Simulation summary

SrMnO₂ (Pnma, orthorhombic); r2SCAN+U; crystallographic density Dx: 5.24 g/cm^3
SnSb₂O₇ (Pnma, orthorhombic); r2SCAN+rVV10; crystallographic density Dx: 6.76 g/cm^3; ΔE vs. competing phases: 8 meV atom⁻¹; cohesive energy (E_coh): 4.52 eV atom⁻¹
B₃N₃I₂ (C2, monoclinic); r2SCAN+rVV10; crystallographic density Dx: 3.76 g/cm^3; cohesive energy (E_coh): 5.51 eV atom⁻¹
WN₂ (P6̄m2, hexagonal); r2SCAN; crystallographic density Dx: 12.28 g/cm^3; ΔE vs. competing phases: 110 meV atom⁻¹; vs experiment: WN2 (hexagonal): density 7700 kg/m³
Mn₂HgGa (P4/mmm, tetragonal); r2SCAN; crystallographic density Dx: 9.70 g/cm^3; ΔE vs. competing phases: 92 meV atom⁻¹; cohesive energy (E_coh): 2.49 eV atom⁻¹; density of states at the Fermi level: 0.57 per eV per atom
Zr3Nb2Sn2Si (Cmcm); r2SCAN; crystallographic density Dx: 7.45 g/cm^3; ΔE vs. competing phases: 26 meV atom⁻¹; cohesive energy (E_coh): 5.76 eV atom⁻¹; density of states at the Fermi level: 0.59 per eV per atom
AuCrF₃ (Pmmn, orthorhombic); r2SCAN+U; crystallographic density Dx: 7.46 g/cm^3; ΔE vs. competing phases: 91 meV atom⁻¹; density of states at the Fermi level: 0.10 per eV per atom
Y2Si (I4/mcm); r2SCAN; crystallographic density Dx: 4.46 g/cm^3; ΔE vs. competing phases: 113 meV atom⁻¹; cohesive energy (E_coh): 4.89 eV atom⁻¹; density of states at the Fermi level: 0.58 per eV per atom
Na₂VI₄ (I4₁/amd, tetragonal); r2SCAN+U+rVV10; crystallographic density Dx: 4.23 g/cm^3; ΔE vs. competing phases: 59 meV atom⁻¹
Na₂NiSc₂O₅ (R3m, rhombohedral); r2SCAN; crystallographic density Dx: 4.08 g/cm^3; ΔE vs. competing phases: 48 meV atom⁻¹; cohesive energy (E_coh): 5.58 eV atom⁻¹
CuTaWO₇ (P2₁/c, monoclinic); r2SCAN+rVV10; crystallographic density Dx: 8.11 g/cm^3; ΔE vs. competing phases: 97 meV atom⁻¹; cohesive energy (E_coh): 6.18 eV atom⁻¹
BaPd₃Si₅ (R3m, rhombohedral); r2SCAN; crystallographic density Dx: 5.72 g/cm^3; ΔE vs. competing phases: 21 meV atom⁻¹; cohesive energy (E_coh): 4.71 eV atom⁻¹; density of states at the Fermi level: 0.31 per eV per atom
YNiNbO₅ (C2/m, monoclinic); r2SCAN+U; crystallographic density Dx: 5.74 g/cm^3
Nb₂Mn₄Si₅ (Ibam, orthorhombic); PBEsol; crystallographic density Dx: 6.62 g/cm^3; density of states at the Fermi level: 0.65 per eV per atom
ZrNb₃Mn₆Fe₂ (P3m1, trigonal); r2SCAN; crystallographic density Dx: 7.89 g/cm^3; ΔE vs. competing phases: 44 meV atom⁻¹; cohesive energy (E_coh): 4.51 eV atom⁻¹; density of states at the Fermi level: 0.71 per eV per atom
CsAuSn₂ (Fd3̄m, cubic); r2SCAN; crystallographic density Dx: 6.81 g/cm^3; ΔE vs. competing phases: 27 meV atom⁻¹; cohesive energy (E_coh): 2.95 eV atom⁻¹; density of states at the Fermi level: 0.25 per eV per atom
Sn2Si (C2221); r2SCAN; crystallographic density Dx: 4.60 g/cm^3; ΔE vs. competing phases: 150 meV atom⁻¹; cohesive energy (E_coh): 3.55 eV atom⁻¹
CoSc₂VN₄ (P1̄, triclinic); r2SCAN; crystallographic density Dx: 5.26 g/cm^3; ΔE vs. competing phases: 102 meV atom⁻¹; cohesive energy (E_coh): 5.90 eV atom⁻¹; density of states at the Fermi level: 0.11 per eV per atom
LaNbF7 (P-1); r2SCAN+rVV10; crystallographic density Dx: 5.33 g/cm^3; ΔE vs. competing phases: 19 meV atom⁻¹; cohesive energy (E_coh): 5.74 eV atom⁻¹
MoSe3 (P2); r2SCAN+rVV10; crystallographic density Dx: 5.25 g/cm^3; ΔE vs. competing phases: 48 meV atom⁻¹; cohesive energy (E_coh): 4.04 eV atom⁻¹
Tl₃MnO₆ (Ibca, orthorhombic); r2SCAN+U+rVV10; crystallographic density Dx: 9.33 g/cm^3; ΔE vs. competing phases: 51 meV atom⁻¹; density of states at the Fermi level: 0.01 per eV per atom
TmMn₂Si₂C (P4/mmm, tetragonal); r2SCAN; crystallographic density Dx: 7.14 g/cm^3; ΔE vs. competing phases: 83 meV atom⁻¹; density of states at the Fermi level: 0.33 per eV per atom
FeCoAl3 (P2/m); r2SCAN; crystallographic density Dx: 5.18 g/cm^3; ΔE vs. competing phases: 73 meV atom⁻¹; cohesive energy (E_coh): 4.33 eV atom⁻¹; density of states at the Fermi level: 0.44 per eV per atom
double perovskite Ca₂CrOsO₆; r2SCAN+U; crystallographic density Dx: 6.23 g/cm^3; ΔE vs. competing phases: -29 meV atom⁻¹